First-principles data

CCHCCHCH(C)O adsorbate on Ru(10-15) by rev-vdW-DF2 -> shortest C–Ru bond length between adsorbate and surface 2.00 Å, shortest O–Ru bond length between adsorbate and surface 2.01 Å, longest C-C bond length in the adsorbate 1.53 Å, intra-adsorbate C–O bond length 1.47 Å